Simulation summary

With HSE, we obtain for monoclinic SnPb<sub>3</sub>S<sub>4</sub> (space group C2/m) an average volume per atom of 26.1 A^3/atom.
With r2SCAN+D3(BJ), we obtain for rhombohedral AlGeSe (space group R-3m) an average volume per atom of 24.1 A^3/atom.
Calculations on monoclinic Cu<sub>3</sub>Ni<sub>2</sub> (space group C2/m) with r2SCAN+rVV10 yield an average volume per atom of 10.8 A^3/atom.
With GGA-PBEsol, we obtain for rhombohedral MgHgCd<sub>2</sub>S<sub>4</sub> (space group R3m) an average volume per atom of 24.3 A^3/atom.
With HSE, we obtain for rhombohedral C<sub>3</sub>GeSi<sub>6</sub> (space group R3m) an average volume per atom of 13.9 A^3/atom.
Calculations on cubic PtAgAs (space group F-43m) with SCAN yield an average volume per atom of 18.7 A^3/atom.
With rev-vdW-DF2, we obtain for rhombohedral BiTaNa<sub>2</sub>O<sub>6</sub> (space group R3) ((0001) in-plane biaxial strain of -1.6%) an average volume per atom of 12.4 A^3/atom.
With r²SCAN, we obtain for tetragonal Pb<sub>4</sub>NiIr (space group P4/mmm) an average volume per atom of 23.8 A^3/atom.